Computed values

compound, system, theory, remark, "local moment μ(AlCl2) (within atomic spheres, t = 7.9 fs) [μ_B]", "local moment μ(AlCl2) (within atomic spheres, t = 15.9 fs) [μ_B]", "local moment μ(AlCl2) (within atomic spheres, t = 24.04 fs) [μ_B]", "local moment μ(AlCl2) (within atomic spheres, t = 32.35 fs) [μ_B]", "local moment μ(AlCl2) (within atomic spheres, t = 40.85 fs) [μ_B]", "local moment μ(AlCl2) (within atomic spheres, t = 51.08 fs) [μ_B]"
"non-crystalline Al2O3 with OH, rearranged, then with 5.4 chlorine per nm² replacing OH", "recoil ejection of AlCl2 from the surface, 1.11 nm² cell, 0 K, one simulation of a 23.68 eV kick along the outward normal to the whole AlCl2 unit, which is anchored by 2 Al-O bonds and whose Al sits 1.77 Å below the top atom", r2SCAN molecular dynamics, a learned potential made the glass, 0.00, 0.00, 0.00, 0.00, 0.00, 0.00